Calculated properties

| Crystal | Symmetry | Case | Theory | Remark | Result |
|---|---|---|---|---|---|
| monoclinic ZrO2 | - | scandium replacing zirconium next to fluorine replacing oxygen, charge +1, spin 1/2, on the O site with 3 Zr at a mean 2.09 Å, about C1 symmetry, nucleus: O with 1 Sc at 2.16 Å and 2 Zr at 2.19 to 2.26 Å, with the most spin | PBEsol on HSE06 geometries | - | isotropic ¹⁷O HFCC -17.2 MHz; anisotropic part b of the ¹⁷O hyperfine interaction (A∥ = a_iso + 2b) -73.0 MHz; ¹⁷O quadrupole coupling constant -8.21 MHz; N↑ − N↓ in the atom's Voronoi cell 0.509 electrons |
| monoclinic Ga1 In1 O4 Zn1 | P2/m | lithium replacing zinc next to lithium replacing zinc, Ga and Zn ordered in rows, charge -1, spin 1/2, about Cs symmetry, nucleus: O with 2 Ga at 1.86 to 2.12 Å and 2 Zn at 2.03 Å, 2.67 Å from the atom with the most spin | PBEsol on HSE06 geometries | - | isotropic ¹⁷O HFCC -0.01 MHz; anisotropic part b of the ¹⁷O hyperfine interaction (A∥ = a_iso + 2b) -9.78 MHz; ¹⁷O quadrupole coupling constant -2.57 MHz; N↑ − N↓ in the atom's Voronoi cell 0.056 electrons |
| beta-Ga2O3 | - | germanium replacing gallium next to iron replacing gallium, charge +1, spin 5/2, on the Ga site with 4 O at a mean 1.84 Å and the Ga site with 6 O at a mean 2.00 Å, about C1 symmetry, nucleus: O with 2 Ga at 1.84 to 1.93 Å and 1 Fe at 1.95 Å, 1.95 Å from the atom with the most spin | DD-PBE0 on HSE06 geometries | - | isotropic ¹⁷O HFCC -13.1 MHz; anisotropic part b of the ¹⁷O hyperfine interaction (A∥ = a_iso + 2b) -2.40 MHz; ¹⁷O quadrupole coupling constant 4.67 MHz; N↑ − N↓ in the atom's Voronoi cell 0.133 electrons |
| antiferrodistortive SrTiO3 | - | fluorine replacing oxygen next to aluminum replacing titanium, charge +1, spin 1/2, on the O site with 4 Sr and 2 Ti at a mean 2.49 Å, about C1 symmetry, nucleus: O with 1 Al at 1.88 Å, 1 Ti at 1.90 Å and 3 Sr at 2.75 to 2.80 Å, 2.71 Å from the atom with the most spin | HSE06 | some of the distortion may be the host's own | isotropic ¹⁷O HFCC -1.39 MHz; anisotropic part b of the ¹⁷O hyperfine interaction (A∥ = a_iso + 2b) -2.67 MHz; ¹⁷O quadrupole coupling constant -1.46 MHz; η 0.33; N↑ − N↓ in the atom's Voronoi cell 0.014 electrons; site-projected net spin of p character (PAW sphere) 0.013 electrons |